Simulation summary

According to DFT-r2SCAN, an O atom (bonded to 1 In, 1 Ga and 1 Zn; to 1 In, 1 Ga and 2 Zn without the defect; 3.70 Å from the defect) at interstitial H (charge -1; as H on metal; nearest metals Zn at 1.6 Å, Zn at 2.0 Å, In at 2.7 Å, Ga at 2.8 Å and Zn at 3.1 Å) in InGaZnO₄ quenched into the amorphous state at 270 K ps⁻¹ (remark: such values missed their lab check; a learned potential made the glass; usually not the lowest form at this charge; includes a lasting rearrangement of the glass) has a quadrupole coupling C_Q of ¹⁷O of 4.00 MHz and a field-gradient asymmetry η of 0.46.